Computed values

According to r²SCAN+rVV10, the ligand transfer F* + HCOOH → HCOO* + HF, which hands HCOO to a top Al atom (originally bonded to 2 O and 2 F) on amorphous Al2O3 film surface carrying 7.2 fluorine atoms per nm² (1.11 nm² cell) (remark: one patch of a glass that a learned potential made; the ligand ends on another atom; the surface is metastable, as it has a lower form) has a zero-point correction to the reaction energy (from the separated reactants to the separated products) of -0.06 eV.
At the r²SCAN+rVV10 level, the reaction ZnEt2 → ZnEt* + Et* (dissociative adsorption) on bare AlN(10-10) facet (0.93 nm² cell) shows a zero-point correction to the reaction energy (from the separated reactants to the product) of 0.01 eV.
At the r²SCAN+rVV10 level, the reaction ZnEt2 → ZnEt* + Et* (dissociative adsorption) on bare GaN(10-10) (0.99 nm² cell) shows a zero-point correction to the reaction energy (from the separated reactants to the product) of 0.04 eV.
According to r²SCAN+rVV10, the reaction Al-O + HCl → Al-Cl + H-O of one molecule with one Al-O bond in amorphous HfAl2O5 network (at one 1.85 Å bond picked as typical, with the attacked Al bonded to 4 O, and the leaving O to 3 Al at angles of 119° and 121° to the bond) (remark: a learned potential made the glass; other bonds change too; the molecule falls apart with no barrier; includes a lasting rearrangement of the glass) has a zero-point correction to the reaction energy (from the free gas and the empty glass) of 0.16 eV.
At the r²SCAN+rVV10 level, the etch step (*NH)2(*O)Si(OH) + HF(g) + H2O(g) → (*NH)2SiF(OH) + *OH + H2O(g) (HF breaking the Si-O back bond, with H2O as the proton's relay) on amorphous Si2N2O with 1.7 NH2, 3.4 OH and 3.4 NH per nm² (at the Si that starts bonded to O at 1.62, O at 1.66, N at 1.70 and N at 1.73 Å, whose 1.66 Å bond breaks, 1.18 nm² cell) (remark: its edge-sharing tetrahedra may be unusually reactive; one patch of a glass that a learned potential made; one site of one small amorphous model; the surface is metastable, as it has a lower form) shows a zero-point correction to the reaction energy (from the separated reactants to the separated products) of 0.09 eV.
According to r²SCAN+rVV10, the reaction Al(CH3)2* → AlCH3* + CH3* (decomposition of an adsorbed fragment; the group's CH3 moves to a surface In atom that is three or more bonds from its site, and its Al atom bonds to a surface N atom that is two bonds from its site) at two bonded surface atoms (In-H and N-Al(CH3)2) on InN (10-10) surface, otherwise clean (1.61 nm² cell) (remark: the initial surface has a lower form) has a zero-point correction to the reaction energy of 0.00 eV.
According to r²SCAN+rVV10, the reaction O-Mg(C5H5)* + O3 → O-Mg(C5H5O3)* (oxidant's insertion; following O-H* + MgCp2 → O-Mg(C5H5)* + CpH; the grafted Mg is bonded to one O and two OH of the surface) on hydroxylated MgO(111) at a bridging OH density of 13.1 nm⁻² (0.91 nm² cell) has a zero-point correction to the reaction energy (from the separated reactants to the product) of 0.13 eV.
According to r²SCAN+rVV10, the etch step XeF2(g) → F (on 1 Mo) + XeF (near the surface, with no covalent bond to it) (XeF2 breaking its Xe-F bond) on bare (001) surface of β-Mo2N (1.44 nm² cell) (remark: r2SCAN+rVV10's magnetism here may be an artefact; the surface is metastable, as it has a lower form) has a zero-point correction to the reaction energy (from the separated reactants to the product) of 0.00 eV.
At the r²SCAN+rVV10 level, the etch step (*Ge)2(*GeH)Ge(OH) + H2O(g) + NH3(g) → (*Ge)2Ge(OH)2 + *GeH2 + NH3(g) (H2O breaking the Ge-Ge dimer bond, with NH3 as the proton's relay) on H-terminated Ge(100)-(2×1) (one H per dimer atom) (1.28 nm² cell) (remark: other bonds change too) shows a zero-point correction to the reaction energy (from the separated reactants to the separated products) of -0.01 eV.
According to r²SCAN+rVV10, the etch step ClF3(g) → ClF2 (on 2 In) + F (on 1 P) (ClF3 breaking its Cl-F bond) on InP (110) surface, no adsorbates (1.47 nm² cell) has a zero-point correction to the reaction energy (from the separated reactants to the product) of 0.01 eV.
At the r²SCAN+rVV10 level, the etch step F2(g) → 2 F (together on a further Si), with the surface's Si-Si and Si-H parted, and Si-H formed (the first reaction of F2 near the Si-Si dimer bond of (*Si)2(*SiH)SiF) on Si(100)-(2×1):H with one H on each dimer atom (1.18 nm² cell) (remark: other bonds change too) shows a zero-point correction to the reaction energy (from the separated reactants to the product) of 0.07 eV.